## amorphous 1:2:1 indium-gallium-zinc oxide, O atom (neighbours Ga at 1.85 Å (which has 3 O), Zn at 1.90 Å (4 O), In at 2.05 Å (5 O); 3.2 Å from the defect) at an O vacancy holding one H (charge 0; as H on metal; the missing O was bonded to 2 Ga and 1 Zn; nearest metals Zn at 1.7 Å, Ga at 1.9 Å, Ga at 1.9 Å, Ga at 3.1 Å and Zn at 3.3 Å)
HSE06 on r²SCAN geometries results
remark: a learned potential made the glass; it may ionize in a larger cell; this form is never the stable one in HSE06
s contribution to the local spin moment in the PAW sphere: 0.010 electrons
p-orbital spin population in the atom's PAW sphere: 0.050 electrons

## amorphous 2:3:1 indium-gallium-zinc oxide, Ga atom (neighbours O at 1.84, 1.88 and 1.88 Å; H at 1.54 Å; nearest metal Ga at 2.96 Å; 1.54 Å from the defect) at an O vacancy holding one H (charge -1; as H on metal; the missing O was bonded to 1 In and 2 Ga; nearest metals Ga at 1.7 Å, In at 1.8 Å, Ga at 2.1 Å, Ga at 3.0 Å and Ga at 3.5 Å)
HSE06 on r²SCAN geometries results
remark: such values missed their lab check; a learned potential made the glass; the structure isn't a minimum in HSE06; metals trap two of the electrons, and in HSE06 such forms are almost never as stable as charge +1; includes a lasting rearrangement of the glass
⁷¹Ga NMR quadrupolar coupling parameter C_Q: 25.0 MHz
η (EFG): 0.70